With DFT-PBEsol, we obtain for Au₂Nb (space group #139) a density of states within about 0.2 eV of the Fermi energy of 0.732 states/eV per atom, a Fermi-surface average of vF of 3.434 10⁵ m/s, a direction-averaged ωp of 3.936 eV, an ωp (basal plane) of 3.982 eV, a c-axis Drude plasma frequency of 3.843 eV and a directionally averaged resistivity–mean free path product of 12.88 10⁻¹⁶ Ω m².
Calculations on TaZrTiSe₆ (space group #156) with r2SCAN-L yield a density of states within about 0.2 eV of the Fermi energy of 0.390 states/eV per atom.
Calculations on IrCo3Al4 (space group P4/mmm) with SCAN yield a density of states within about 0.2 eV of the Fermi energy of 0.443 states/eV per atom.
With DFT-r2SCAN, we obtain for MgRu2Al3 (space group P4/mmm) a density of states within about 0.2 eV of the Fermi energy of 0.213 states/eV per atom, a direction-averaged ωp of 4.365 eV, an ωp (basal plane) of 4.749 eV, a c-axis Drude plasma frequency of 3.473 eV, a directionally averaged resistivity–mean free path product of 18.75 10⁻¹⁶ Ω m² and a product of resistivity and electron mean free path in the ab plane of 15.91 10⁻¹⁶ Ω m².
Calculations on In₂Ru (space group #123) with PBEsol+SOC yield a density of states within about 0.2 eV of the Fermi energy of 0.457 states/eV per atom.
Calculations on AgAuMg₂ (space group #225) with DFT-r2SCAN yield a density of states within about 0.2 eV of the Fermi energy of 0.260 states/eV per atom, a Fermi-surface average of vF of 13.18 10⁵ m/s, a direction-averaged ωp of 8.338 eV and a directionally averaged resistivity–mean free path product of 9.667 10⁻¹⁶ Ω m².
Calculations on AlCu₂Pt (space group #216) with DFT-PBEsol yield a density of states within about 0.2 eV of the Fermi energy of 0.319 states/eV per atom, a Fermi-surface average of vF of 10.04 10⁵ m/s, an elastic modulus C11 of 175.9 GPa, an elastic modulus C12 of 186.4 GPa and an elastic modulus C44 of 97.92 GPa.
With DFT-HSE06, we obtain for InTa₂C (space group #160) a density of states within about 0.2 eV of the Fermi energy of 0.333 states/eV per atom and a Fermi-surface average of vF of 6.006 10⁵ m/s.
With r2SCAN+SOC, we obtain for Ge₃Si₂C (space group #156) a density of states within about 0.2 eV of the Fermi energy of 0.060 states/eV per atom.
With DFT-PBEsol, we obtain for Ag₅Sr (space group #191) ((112̄0) biaxial strain, ε = -1.5%) a density of states within about 0.2 eV of the Fermi energy of 0.409 states/eV per atom, a strain energy of 3.089 meV/atom and an average in-plane stress (tensile positive) of -1.680 GPa.
With r2SCAN+rVV10, we obtain for AuPd₄Hf (space group #216) a density of states within about 0.2 eV of the Fermi energy of 0.396 states/eV per atom.
Calculations on ZrPdIn5 (space group P4/mmm) with DFT-r2SCAN yield a density of states within about 0.2 eV of the Fermi energy of 0.405 states/eV per atom.
With DFT-PBEsol, we obtain for PdRhHf₄ (space group #123) a density of states within about 0.2 eV of the Fermi energy of 0.721 states/eV per atom, a shear modulus (VRH average) of 59.46 GPa, an aggregate Young's modulus Y (VRH) of 158.0 GPa, an elastic modulus C11 of 224.2 GPa, an elastic modulus C12 of 124.0 GPa and an elastic modulus C13 of 127.5 GPa.
Calculations on TiIrAg2 (space group P4/mmm) with DFT (LDA) yield a density of states within about 0.2 eV of the Fermi energy of 1.109 states/eV per atom, a Fermi-surface average of vF of 2.123 10⁵ m/s, a highest spin magnetic moment among all atomic sites of 0.064 Bohr magnetons and a DOS spin polarization near EF of 16.41 %.
With BLYP, we obtain for Ti2SiMoC4 (space group P3m1) a density of states within about 0.2 eV of the Fermi energy of 0.297 states/eV per atom.
With DFT-r2SCAN, we obtain for GaTi₆Sb (space group #200) a density of states within about 0.2 eV of the Fermi energy of 1.405 states/eV per atom.
With DFT-HSE06, we obtain for CuAu₂Ta (space group #123) a density of states within about 0.2 eV of the Fermi energy of 0.413 states/eV per atom and a Fermi-surface average of vF of 8.011 10⁵ m/s.
Calculations on GaPt₂Hf (space group #194) (+1.5% biaxial strain parallel to (112̄0), zero out-of-plane strain) with DFT-r2SCAN yield a density of states within about 0.2 eV of the Fermi energy of 0.386 states/eV per atom, a strain energy of 10.24 meV/atom and an average in-plane stress (tensile positive) of 6.144 GPa.
Calculations on MgCu3B (space group Pm-3m) with DFT (LDA) yield a density of states within about 0.2 eV of the Fermi energy of 0.313 states/eV per atom.
With DFT-PBEsol, we obtain for AuCd-type PtNb (under uniaxial strain of +1.6% in the [001] direction, other dimensions fixed) a density of states within about 0.2 eV of the Fermi energy of 0.861 states/eV per atom, a Fermi-surface average of vF of 4.003 10⁵ m/s, a strain energy of 5.218 meV/atom and a σ (uniaxial, tension positive) of 6.381 GPa.
Calculations on BiIrLaO₆ (space group #149) with DFT-HSE06 yield a density of states within about 0.2 eV of the Fermi energy of 0.137 states/eV per atom, a DOS spin polarization near EF of -99.52 % and a highest spin magnetic moment among all atomic sites of 0.606 Bohr magnetons.
With mBEEF, we obtain for Pd₅TiP (space group #123) a density of states within about 0.2 eV of the Fermi energy of 0.526 states/eV per atom.
Calculations on In₂Au₄SbBi (space group #69) with DFT-PBEsol (remark: doubtful) yield a density of states within about 0.2 eV of the Fermi energy of 0.461 states/eV per atom.
Calculations on Sn₇C (space group #215) (strained +1.5% in shear between [001] and [110]) with r2SCAN+rVV10 yield a density of states within about 0.2 eV of the Fermi energy of 0.281 states/eV per atom, a strain energy of 0.502 meV/atom and a shear component of the stress tensor of 0.376 GPa.